Computed values

r²SCAN+rVV10 gives C8H23Cl2N3V in Cc, no. 9 an EFG tensor eigenvalue Vzz for V of 5.52 ×10²¹ V/m², a quadrupole asymmetry parameter for vanadium of 0.84, a size of the V NMR quadrupolar coupling CQ of 6.94 MHz and a highest NQR transition frequency for V of 1.37 MHz. r2SCAN gives the ytterbium beryllium silicide YbBe2Si2 in P4/nmm, no. 129 an average interband ε₂ between 800 and 2500 nm of 33. r2SCAN gives the lithium cadmium ruthenium fluoride LiCdRuF6 in P-31c, no. 163 a valence band edge splitting ΔEv between spin channels of 0.40 eV and an energy separation between the spin-up and spin-down conduction band minima of 1.20 eV. r2SCAN gives the Np-Rh-Zn compound NpRh3Zn2 in P-3m1, no. 164 a shortest Rh–Zn bond length of 2.55 Å and a shortest Np–Rh bond length of 2.72 Å. r2SCAN predicts that Cs2MgSn in Cmcm has a shortest Mg–Sn bond length of 2.78 Å and a shortest Cs–Cs distance of 4.08 Å. HSE06 gives Rb3Cm(PO4)2 in P-3m1, no. 164 a theoretical VBM–CBM gap of 6.0 eV. r2SCAN gives the Mg-Pd-Al compound Mg4Pd9Al24 in P-1, no. 2 a plasma frequency of 3.75 eV, an rms band velocity at the Fermi level of 6.25 ×10⁵ m/s, a λ × ρ0 of 23.7 ×10⁻¹⁶ Ω m², a lowest free-carrier plasma energy of 2.69 eV, an ωp,max of 4.25 eV and a resistivity–mean free path product along the best axis of 18.9 ×10⁻¹⁶ Ω m². r2SCAN predicts that the Sr-Cu-Zn compound Sr3CuZn3 in C2/m, no. 12 has a mean Bader effective charge QB of Sr of 1.25 e, a mean Bader effective charge QB of Cu of -0.83 e and a mean Bader effective charge QB of Zn of -0.97 e.